DFT results

Q: What does PET-MAD-S 1.6 (machine-learned potential) give for anatase TiO$_2$ (space group I4$_1$/amd) (-1.2% [001] uniaxial strain)?
A: The E$_{strain}$ is 0.631 meV/atom and the σ (uniaxial, tension positive) is -1.446 GPa.